Calculated properties

At the r²SCAN+rVV10 level, the etch step (*Ge)2(*GeH)Ge(SH) + HCl(g) → (*Ge)2GeCl(SH) + *GeH2 (HCl breaking the Ge-Ge dimer bond) on Ge(100)-(2×1) bearing one H and one SH per dimer, with the SH groups lined up along one side of the row (at a site where one Ge atom starts bonded to S at 2.26, Ge at 2.45, Ge at 2.46, Ge at 2.50 Å, 1.28 nm² cell) shows a r(Ge-Cl) at the TS, bond formed of 3.26 Å, a r(Ge-H) at the TS, bond formed of 1.79 Å, a Cl-H separation at the saddle point (bond broken in the reaction) of 1.88 Å, a Ge···Ge separation in the transition state, a bond that is broken of 3.08 Å and a lower bound on the imaginary frequency of the transition state of 690 1/cm.